Calculated properties

Ag8MnGa7O8SeS7 in P1
functional: DFT (r2SCAN)
remark: the magnetic order is undecided
maximum local magnetic moment: 3.35 μB
μ0M: 0.08 T
E(lowest non-FM order) − E(FM): 0.0 meV per magnetic atom